Simulation summary

Ag substituting for Pt in Y2Pt [Pnma] (1 in 8) was studied in r2SCAN meta-GGA, where its substitutional energy equals 2.42 eV.

Within r2SCAN meta-GGA, Ta3TiCu3 [P-6m2] is found to have a bulk modulus B_0 of 184 GPa.